First-principles data

* Ni3Fe, (111) slab, ~8 Å thick, outermost Ni replaced by Pt: revPBE density of states within about 0.2 eV of the Fermi level 0.716 states/eV per atom, spin polarisation near the Fermi level -57.96 %, largest spin moment on one atom 2.995 μB
* δ′-Ti2N (space group I41/amd), (001) surface, 4.4 Å film: DFT (PBE) density of states within about 0.2 eV of the Fermi level 0.566 states/eV per atom
* Fe4Co (space group No. 12): DFT (PBEsol) (remark: doubtful) density of states within about 0.2 eV of the Fermi level 1.595 states/eV per atom
* (010)-oriented ordered TiSi0.5Ge0.5 surface (space group No. 187), d_slab = 3.5 Å: DFT (PBEsol) (remark: doubtful) density of states within about 0.2 eV of the Fermi level 0.472 states/eV per atom
* B33 ZrNi (space group Cmcm): DFT-LDA density of states within about 0.2 eV of the Fermi level 0.683 states/eV per atom, mean Fermi velocity 3.117 10⁵ m/s
* (11-20)-oriented Ti2AlN surface (space group No. 194), d_slab = 4.5 Å: DFT-LDA density of states within about 0.2 eV of the Fermi level 0.631 states/eV per atom
* hcp Cu: MS2 density of states within about 0.2 eV of the Fermi level 0.327 states/eV per atom, mean Fermi velocity 9.551 10⁵ m/s
* (001)-oriented rock-salt NbC surface (space group No. 225), d_slab = 11.2 Å: DFT (PBE) density of states within about 0.2 eV of the Fermi level 0.371 states/eV per atom
* 3R-NbSe2 (space group R3m), sheet, 1 layer: rev-vdW-DF2 (remark: doubtful: the k-mesh, or the interpolation on it, may be too coarse) density of states within about 0.2 eV of the Fermi level 0.920 states/eV per atom
* (010)-oriented SrCaPt2Cd surface (space group No. 44), d_slab = 11.7 Å: DFT (PBE) density of states within about 0.2 eV of the Fermi level 0.417 states/eV per atom
* (001)-oriented In surface (space group No. 225), d_slab = 21.6 Å: DFT (PBE) (remark: doubtful) density of states within about 0.2 eV of the Fermi level 0.488 states/eV per atom
* (11-20)-oriented CoCu surface (space group No. 187), d_slab = 6.1 Å: DFT (PBE) density of states within about 0.2 eV of the Fermi level 1.073 states/eV per atom, spin polarisation near the Fermi level -74.75 %, largest spin moment on one atom 1.894 μB